Computed values

DFT-r2SCAN predicts that an In atom (bonded to 4 O; to 5 O without the defect; 2.43 Å from the defect) at an O vacancy (charge +2; the missing O was bonded to 1 In and 1 Ga; nearest metals In at 2.4 Å, Ga at 2.5 Å, In at 3.0 Å, Ga at 3.3 Å and Zn at 3.3 Å) in amorphous InGaZnO₄ with a low mass density of 4.75 g cm⁻³ (remark: such values missed their lab check, which had only other elements; a learned potential made the glass; includes a lasting rearrangement of the glass) has a quadrupole coupling C_Q of ¹¹⁵In of 623 MHz and a field-gradient asymmetry η of 0.23.